{"compound": "Ba2UO2N2", "space_group": "I4/mmm, No. 139", "method": "r²SCAN shifted to the HSE06 gap", "n∞": 2.47, "electronic contribution to the dielectric constant": 6.11, "real part of the complex refractive index at 589 nm": 2.87, "optical anisotropy Δn in the long-wavelength limit": 0.336, "birefringence (λ = 589 nm)": 0.754, "energy at which direct absorption first reaches 1 per micrometre [eV]": 2.18}
{"compound": "CaP3 (calcium triphosphide)", "space_group": "C2/m, No. 12", "method": "r²SCAN shifted to the HSE06 gap", "n∞": 3.25, "electronic contribution to the dielectric constant": 10.6, "real part of the complex refractive index at 589 nm": 3.72, "optical anisotropy Δn in the long-wavelength limit": 0.306, "birefringence (λ = 589 nm)": 0.182, "energy at which direct absorption first reaches 1 per micrometre [eV]": 0.96}
{"compound": "Cd5(AsO4)3Cl", "space_group": "P6_3/m, No. 176", "method": "r²SCAN shifted to the HSE06 gap", "n∞": 1.88, "electronic contribution to the dielectric constant": 3.52, "real part of the complex refractive index at 589 nm": 1.91, "optical anisotropy Δn in the long-wavelength limit": 0.012, "birefringence (λ = 589 nm)": 0.013, "Abbe number Vd": 33}
{"compound": "Mn2Ti3W(PO4)6", "space_group": "R3, No. 146", "method": "r²SCAN+U shifted to the HSE06 gap", "n∞": 1.92, "electronic contribution to the dielectric constant": 3.69, "real part of the complex refractive index at 589 nm": 1.77, "optical anisotropy Δn in the long-wavelength limit": 0.192, "birefringence (λ = 589 nm)": 0.246, "energy at which direct absorption first reaches 1 per micrometre [eV]": 1.11}
{"compound": "RbCaSb", "space_group": "P4/nmm, No. 129", "method": "r²SCAN+rVV10 shifted to the HSE06 gap", "n∞": 2.44, "electronic contribution to the dielectric constant": 5.96, "real part of the complex refractive index at 589 nm": 2.88, "optical anisotropy Δn in the long-wavelength limit": 0.014, "birefringence (λ = 589 nm)": 0.031, "energy at which direct absorption first reaches 1 per micrometre [eV]": 2.39}
{"compound": "CsLi2AcSb2", "space_group": "P-3m1, No. 164", "method": "r²SCAN+rVV10 shifted to the HSE06 gap", "n∞": 2.89, "electronic contribution to the dielectric constant": 8.37, "real part of the complex refractive index at 589 nm": 4.14, "optical anisotropy Δn in the long-wavelength limit": 0.049, "birefringence (λ = 589 nm)": 0.907, "energy at which direct absorption first reaches 1 per micrometre [eV]": 1.75}
{"compound": "Rb5ErMo4O16", "space_group": "P2/c, No. 13", "method": "r²SCAN shifted to the HSE06 gap", "n∞": 1.81, "electronic contribution to the dielectric constant": 3.29, "real part of the complex refractive index at 589 nm": 1.85, "optical anisotropy Δn in the long-wavelength limit": 0.019, "birefringence (λ = 589 nm)": 0.021, "Abbe number Vd": 34}
{"compound": "Rb3Zn2MnF9", "space_group": "P-3m1", "method": "r²SCAN+U shifted to the HSE06 gap", "n∞": 1.52, "electronic contribution to the dielectric constant": 2.31, "real part of the complex refractive index at 589 nm": 1.53, "optical anisotropy Δn in the long-wavelength limit": 0.000, "birefringence (λ = 589 nm)": 0.000, "Abbe number Vd": 82}